Within r2SCAN+rVV10, the 119Sn Mössbauer spectrum of Bi3Sn3Sr2 (#189) is found to have a Sn Mössbauer shift δ (w.r.t. CaSnO3 or SnO2) of 2.73 mm/s, a quadrupolar splitting for Sn of 0.78 mm/s, an electric field gradient Vzz at Sn of -9.28 ×10²¹ V/m² and a ηQ(Sn) of 0.31.